DFT results

[r2SCAN+rVV10] lone Ir ad-atom on Mg(0001) (remark: this method missed its lab check on barriers; the adatom is metastable, as it's lower once it enters or rearranges the surface): activation energy for adatom exchange with a surface atom = 0.097 eV